Calculated properties

According to WC, a neutral Ag-on-Li antisite (4-fold site) in AgLiSe (space group P21) (24-atom supercell) has a calculated gap between filled and empty levels of 0.150 eV.

At the DFT-PBE level, N on the O site (next to 1 Li and 1 W) in W2CuLi2O8 (space group P-1) (12.5% N substitution) (remark: doubtful) shows a calculated gap between filled and empty levels of 0.491 eV.

According to DFT (LDA), F on the O site (next to 1 Sn and 1 Ti) in SnTiBa2O6 (space group Amm2) (16.7% F substitution) has a calculated gap between filled and empty levels of 0.000 eV.

At the DFT-PBEsol level, Pb substituting for Al (next to 3 As and 1 Sb) in InAlAsSb (space group Pm) (1 in 8) shows a calculated gap between filled and empty levels of 0.000 eV.

According to HSE06@PBE, a neutral native N interstitial in zincblende aluminium nitride (54-atom supercell) has a calculated gap between filled and empty levels of 2.405 eV and a largest spin moment on one atom of 0.239 μB.

At the vdW-DF-cx level, a neutral Ru-on-P antisite (site 1 of 6) in triclinic ruthenium tetraphosphide (30-atom supercell) shows a calculated gap between filled and empty levels of 0.129 eV.

According to DFT-HSE06, Fe substituting for Mn in rutile MnF2 (space group P42/mnm) (1 in 8) has a calculated gap between filled and empty levels of 3.594 eV, a net spin moment of the cell of 1 μB and a largest spin moment on one atom of 4.632 μB.

At the DFT-r2SCAN level, a neutral H interstitial in Al4N3P (space group P-43m) (64-atom supercell) shows a calculated gap between filled and empty levels of 0.000 eV.

At the DFT (LDA) level, Ge2BiSb3Te8 (space group Pm) shows a calculated gap between filled and empty levels of 0.000 eV.

At the revTPSS level, ordered InP0.25As0.75 (space group R3m) shows a calculated gap between filled and empty levels of 0.000 eV.

At the DFT-r2SCAN level, Zr on the Ta site in Nb2TaP3 (space group Fdd2) (25% Zr substitution) shows a calculated gap between filled and empty levels of 0.000 eV.

At the DFT-PBEsol level, Sb on the Te site (next to 2 Pb and 4 Sn) in SnPbTe2 (space group P4/mmm) (substituted fraction x = 1/16) shows a calculated gap between filled and empty levels of 0.000 eV.

At the r2SCAN+D3(BJ) level, As on the Te site (next to 4 Hg) in Hg2CdTe3 (space group P3m1) (substituted fraction x = 1/12) shows a calculated gap between filled and empty levels of 0.000 eV.

At the r2SCAN+rVV10 level, a neutral Mo-on-Se antisite in MoSSe (space group P-6m2) (24-atom supercell) (remark: doubtful: the moment doesn't fit the electron count, so bands are partly filled on this k-mesh) shows a calculated gap between filled and empty levels of 0.000 eV.

According to r2SCAN+D3(BJ)-ATM, C substituting for N (site 2 of 6) in GaAl5N6 (space group Cm) (1 in 18) (remark: doubtful) has a calculated gap between filled and empty levels of 0.693 eV.

At the AM05 level, a neutral Si vacancy (site 3 of 8) in GeSi15 (space group Amm2) (32-atom cell) shows a calculated gap between filled and empty levels of 0.000 eV.

According to HSEsol, a neutral native N interstitial in AlGaSc2N4 (space group P3m1) (32-atom supercell) has a calculated gap between filled and empty levels of 1.334 eV, a net spin moment of the cell of 1 μB and a largest spin moment on one atom of 0.317 μB.

According to DFT-PBE, a neutral vacant As site in Ga2InAlP3As (space group Pm) (32-atom supercell) has a calculated gap between filled and empty levels of 0.000 eV.

At the DFT-PBEsol level, a neutral vacant O site in alpha-dirhodium trioxide (40-atom supercell) shows a calculated gap between filled and empty levels of 0.180 eV.

At the DFT-r2SCAN level, Ni on the Ir site in Co3IrSi4 (space group R3) (substituted fraction x = 1/4) shows a calculated gap between filled and empty levels of 0.000 eV.

According to DFT-PBE, Cu on the Pb site in TiHfPb2O6 (space group I4mm) (substituted fraction x = 1/8) has a calculated gap between filled and empty levels of 0.807 eV.

According to DFT (LDA), C on the N site (site 1 of 5) in AlSc3YN5 (space group R3m) (substituted fraction x = 1/15) (remark: doubtful: the moment doesn't fit the electron count, so bands are partly filled on this k-mesh) has a calculated gap between filled and empty levels of 0.000 eV.

According to LAK, a neutral vacant Ge site (site 6 of 15) in ordered Sn0.0625Ge0.9375 (space group P3m1) (48-atom supercell) (remark: doubtful: the moment doesn't fit the electron count, so bands are partly filled on this k-mesh) has a calculated gap between filled and empty levels of 0.000 eV.

According to DFT-r2SCAN, Sb on the Si site in B20 cobalt monosilicide (substituted fraction x = 1/16) has a calculated gap between filled and empty levels of 0.000 eV.

At the PBE0@PBE level, a neutral P-on-Al antisite in zinc-blende AlP (space group F-43m) (54-atom cell) shows a calculated gap between filled and empty levels of 0.865 eV.

According to HSE06@PBE, BiSbTe2 (space group P3m1) (remark: doubtful: the step to a band edge, which was taken from another method's bands, may not hold here) has a calculated gap between filled and empty levels of 0.115 eV.

At the DFT-r2SCAN level, a neutral S-on-W antisite (site 2 of 3) in MoW3S4Te4 (space group P3m1) (36-atom supercell) shows a calculated gap between filled and empty levels of 0.000 eV.

According to TPSS, SnPb4S5 (space group Immm) has a calculated gap between filled and empty levels of 0.154 eV.

According to vdW-DF, ordered GaP0.5Sb0.5 (space group R3m) has a calculated gap between filled and empty levels of 0.000 eV.

At the DFT-PBEsol level, a neutral Cs vacancy (6-fold site) in cubic Cs3AlF6 (space group Fm-3m) (40-atom cell) shows a calculated gap between filled and empty levels of 0.000 eV.

At the DFT-PBEsol level, cadmium selenochromite spinel shows a calculated gap between filled and empty levels of 0.153 eV.

According to AM05, a neutral vacant P site (site 1 of 3) in In6NP5 (space group P2) (24-atom supercell) has a calculated gap between filled and empty levels of 0.000 eV.